Task: estimate the GFN1-xTB (tight binding) result for S4 Se4 Ta1 W3 (#156) (-0.5% uniaxial strain along [1-100]).
Answer: density of states within about 0.4 eV of the Fermi energy 0.262 states/eV per atom, strain energy E_s 0.237 meV per atom and stress along the uniaxial loading direction (positive for tension) -0.867 GPa

Task: estimate the r²SCAN result for Au1 Gd1 (#221) (at 4 GPa).
Answer: largest local magnetic moment (spin contribution) 6.858 μB